Calculated properties

When Hg on Mg's site in MgO [Fm-3m] (charge -1, spin 1/2, about Oh symmetry, nucleus: Mg with 6 O at 2.08 to 2.10 Å, 5.95 Å from the atom with the most spin, mean of 12 alike) is calculated with HSE06 hybrid DFT, the ²⁵Mg quadrupolar coupling constant CQ is -0.81 MHz and the site spin magnetisation (Voronoi-cell integration) is 0.001 electrons.